Calculated properties

With DFT-PBEsol, we obtain for MoSi2-type CuHf2 ((001) plane strained biaxially by +1.6%, remaining dimensions unchanged) a computed bandgap of 0.00 eV.
Calculations on Zn3CdSSe3 [R3m] with Stillinger-Weber (force field) yield a V/N of 23.2 Å3/atom.
Calculations on MnLi2O2 [Immm] with rSCAN (remark: not the ground state; doubtful: the run may have ended in a false, metastable or unconverged electronic or spin state) yield a magnetic moment of 0.60 μB/atom.
With DFT-PBE, we obtain for a sheet of ZrTiS6 (+4.5% biaxial strain in its plane) (remark: doubtful) an E_vac − E_CBM of 5.04 eV.